Calculated properties

Hf3Si2 on CdZnTe2(001) was studied in r2SCAN with HSE06 band edges (remark: this method failed a lab check: a barrier's change between two contacts on one III–V crystal; this method failed a lab check: a barrier's change between two nitrides or other such compounds on Si or Ge), where its n-type Schottky barrier equals 0.71 eV and its p-type Schottky barrier equals 0.77 eV. Cd2SeTe(110) covered by Hf3Si2 was studied in r2SCAN with HSE06 band edges (remark: this method failed a lab check: a barrier's change between two contacts on one III–V crystal; this method failed a lab check: a barrier's change between two nitrides or other such compounds on Si or Ge), where its n-type Schottky barrier equals -0.26 eV and its p-type Schottky barrier equals 1.35 eV. Within r2SCAN+rVV10 with HSE06 band edges, TiN(001) on CaO(001) (rock salt structure) is found to have an n-type Schottky barrier of 1.90 eV. Within r2SCAN+rVV10 with HSE06 band edges, a PtSb(10-11) (P63/mmc) contact to MgF2(110) (P42/mnm) (remark: this method failed a lab check: a barrier's change between two metals on one substrate) is found to have an n-type Schottky barrier of 3.79 eV and a p-type Schottky barrier of 5.84 eV. 1L-MoSSe (Se side down) supported on NiSi2(111) was studied in r2SCAN+rVV10 with HSE06 band edges (remark: this method failed a lab check: a barrier's change between two contacts, against spectra), where its n-type Schottky barrier equals 0.835 eV and its p-type Schottky barrier equals 1.113 eV. Within r2SCAN with HSE06 band edges, GaN(000-1) covered by Hf (remark: this method failed its lab check) is found to have an n-type Schottky barrier of 0.18 eV and a p-type Schottky barrier of 2.97 eV. Within r2SCAN+rVV10 with HSE06 band edges, 1L-WSi2N4 supported on graphite (remark: this method failed a lab check: a barrier's change between two contacts, against spectra) is found to have an n-type Schottky barrier of 1.597 eV and a p-type Schottky barrier of 1.097 eV. InAlAs2(001) covered by V3Pt was studied in r2SCAN with HSE06 band edges (remark: this method failed its lab check), where its n-type Schottky barrier equals 0.71 eV and its p-type Schottky barrier equals 0.65 eV. Within r2SCAN with HSE06 band edges, ZnO(000-1) covered by WB2 (remark: this method failed its lab check) is found to have an n-type Schottky barrier of -0.15 eV and a p-type Schottky barrier of 2.65 eV. Ir(001) on YF3(001) (β-YF3 structure) was studied in r2SCAN+rVV10 with HSE06 band edges, where its n-type Schottky barrier equals 4.77 eV. HfSi on Si(001), with segregated Sc was studied in r2SCAN with HSE06 band edges (remark: this method failed its lab check), where its n-type Schottky barrier equals 0.36 eV and its p-type Schottky barrier equals 0.76 eV. TiGe2 on InGaP2(001) was studied in r2SCAN with HSE06 band edges (remark: this method failed a lab check: a barrier's change between two contacts on one III–V crystal; this method failed a lab check: a barrier's change between two nitrides or other such compounds on Si or Ge), where its n-type Schottky barrier equals 0.77 eV and its p-type Schottky barrier equals 0.96 eV. F-terminated diamond(100) covered by RhIn was studied in r2SCAN with HSE06 band edges (remark: this method failed its lab check), where its n-type Schottky barrier equals 1.13 eV and its p-type Schottky barrier equals 4.16 eV. Si(100) covered by Er5Si3, with Al segregated at the interface was studied in r2SCAN with HSE06 band edges (remark: this method failed its lab check; 4f levels left out), where its n-type Schottky barrier equals 0.23 eV and its p-type Schottky barrier equals 0.89 eV. Si(100) covered by α-FeSi2, with In segregated at the interface was studied in r2SCAN with HSE06 band edges (remark: this method failed its lab check), where its n-type Schottky barrier equals 0.71 eV and its p-type Schottky barrier equals 0.41 eV. I4/mmm Hf3Te2(001) on F-43m InSb(110) was studied in r2SCAN+rVV10 with HSE06 band edges (remark: this method failed a lab check: a barrier's change between two metals on one substrate), where its n-type Schottky barrier equals -0.22 eV and its p-type Schottky barrier equals 0.31 eV.